First-principles data

* In4ScY3N8 (space group Cm), Cd_In (site 3 of 4), 1/8 substitution: DFT-r2SCAN cell spin magnetic moment 0.938 μB, largest on-site spin moment 0.150 μB